* an intermediate of the gas-phase protolysis RuCl2(CO)3 + N2H4 → Ru(NH2NH)Cl(CO)3 + HCl, singlet, whose only reacting bonds are the old H-N and the new Ru-N: PW6B95-D3(BJ)//ωB97X-D3(BJ) (remark: not checked against measurements) enthalpy at 298 K relative to the separated reactants -103.4 kJ/mol
* WN (tungsten nitride) (Pm-3m), Sn on the N site, element-rich limits at μi = μi(pure element) or where a vacancy formation energy reaches zero, other compounds neglected: DFT-r2SCAN (remark: not checked against measurements) solution energy (W-rich, Sn from bulk Sn) 5.19 eV, solution energy (N-rich, Sn from bulk Sn) 6.15 eV
* TaN (P-62m), Ag migration by the vacancy mechanism, on Ta's site, paired with a vacancy of Ta: DFT-r2SCAN Bader charge of Ag (at the transition state) 0.01 e, magnetic moment of Ag (at the transition state) 0 μB, relaxation volume (at the transition state) 0.4 Å³, shortest Ag-N distance (at the transition state) 2.15 Å, shortest Ag-Ta distance (at the transition state) 2.65 Å
* α-cristobalite SiO2(101) at a surface fluorine density of 4.9 nm⁻², ligand transfer F* + AlF(CH3)2 → CH3* + AlF2(CH3), which hands CH3 to a top Si atom (originally bonded to 3 O and 1 F), 1.63 nm² surface cell: r2SCAN+rVV10 C-Si distance at the transition state (a bond that the reaction forms) 2.21 Å, Al-F distance at the transition state (a bond that the reaction forms) 1.83 Å, Al-C distance at the transition state (a bond that the reaction breaks) 2.05 Å, F-Si distance at the transition state (a bond that the reaction breaks) 1.74 Å, lower bound on the transition state's imaginary frequency 53 cm-1